Calculated properties

- Ir3Pt2P2 (C2/c): r2SCAN+rVV10 net spin moment 0.00 μB/atom
- cubic sodium selenoantimonate: r2SCAN+rVV10 density ρ 4.11 g/cm3, decomposition energy ΔEd (compound minus competing phases) -3 meV/atom, cohesive energy per atom 3.00 eV atom⁻¹
- β-tin selenide: G₀W₀@r2SCAN (with r2SCAN's spin-orbit coupling added) calculated min. direct gap (G0W0, incl. SOC) 0.73 eV, calculated G₀W₀+SOC gap difference Eg(direct) − Eg(fundamental) 0.09 eV
- Ruddlesden-Popper Sr2HfO4 (I4/mmm): PBE0 formation energy per atom -3.26 eV atom⁻¹
- Cu2ZnSiSeS3 (Cm): AFQMC on cohesion (against r2SCAN) cohesive energy correction ΔE_coh from AFQMC 0.01 eV atom⁻¹
- La4AsO2 (I4/mmm): r2SCAN+rVV10 (remark: the magnetic order is undecided) net spin moment 0.09 μB/atom
- Y2ZnRuO6 (P21/c): r²SCAN (remark: the magnetic order is undecided) net spin moment 0.00 μB/atom
- CeThO4 (I41/amd): r²SCAN calculated E_gap 2.16 eV
- InAl3O6 (C2/c): r²SCAN formation energy per atom -2.91 eV atom⁻¹
- Cs4Rb4AuTl6In5 (R-3): r2SCAN+rVV10 modulus of rigidity 8 GPa, elastic modulus (E) 21 GPa
- KCrTe2 (R-3m): r2SCAN+rVV10 (remark: the magnetic order is undecided) net spin moment 0.75 μB/atom
- MnIr3 (I4/mmm): r²SCAN density ρ 18.80 g/cm3, cohesive energy per atom 6.39 eV atom⁻¹, DOS at EF 0.883 per eV per atom
- FeInTe2 (Fdd2): r2SCAN+rVV10 formation energy per atom -0.10 eV atom⁻¹
- La2TiWS6 (P21): r2SCAN+rVV10 density ρ 5.69 g/cm3, decomposition energy ΔEd (compound minus competing phases) 34 meV/atom, cohesive energy per atom 5.88 eV atom⁻¹, DOS at EF 0.13 per eV per atom
- CuFeO(OH)2F (P1): r2SCAN+U+rVV10 bulk modulus 128 GPa
- Cr2ZnGe (F-43m): r²SCAN calculated E_gap 0.00 eV
- CsCuHfS3(010) slab (Cmcm): r²SCAN VBM depth below vacuum 1.54 eV
- Sr2CoO3Br (P21/m): r2SCAN+U+rVV10 site magnetic moment (max.) 2.77 μ_B, net magnetization 0.00 T, energy by which FM order is favored over the best competing order -210 meV per magnetic atom
- CoSnWO6 (P-1): r2SCAN+U+rVV10 formation energy per atom -1.96 eV atom⁻¹
- guanajuatite (bismuth selenide): an optimally tuned hybrid (PBE-based) tuned fraction of short-range exact exchange 22.1 %, Wannier spread Ω of the orbital used for tuning 3.68 Å²
- LaYTiO5 (P21/c): r²SCAN density ρ 5.90 g/cm3, decomposition energy ΔEd (compound minus competing phases) 80 meV/atom, cohesive energy per atom 7.00 eV atom⁻¹
- Sn2V3S6(11-20) slab (R-3): r²SCAN (remark: perhaps lowered by a distortion) surface energy γ 0.42 J/m^2
- Rb4Fe3GaO8 (Cc): r2SCAN+U net spin moment 0.00 μB/atom
- Cu2MoO6 (C2): r²SCAN V/N 14.3 Å³ per atom
- ZnGa2HfS6 (C2/m): r²SCAN calculated Eg^dir 2.15 eV
- KSbO2 (C2/c): r2SCAN+rVV10 bulk modulus 36 GPa
- ordered Sc0.5Al0.5NbN2(01-11) slab (P-3m1): r²SCAN surface energy γ 2.52 J/m^2
- Ta3Sb4 (C2/m): r2SCAN+rVV10 net spin moment 0.00 μB/atom
- NbWCo2 (P21/m): r²SCAN site magnetic moment (max.) 1.69 μ_B, net magnetization 0.00 T, absolute value of the spin polarization at EF 0.00 %, energy by which FM order is favored over the best competing order -10 meV per magnetic atom
- Cr3Al2Ge (P-3m1): r²SCAN V/N 14.8 Å³ per atom
- Cd3Pt(OH)6F2 (C2/m): r2SCAN+rVV10 V/N 12.4 Å³ per atom
- SiAs2S5 (P212121): r2SCAN+rVV10 V/N 26.5 Å³ per atom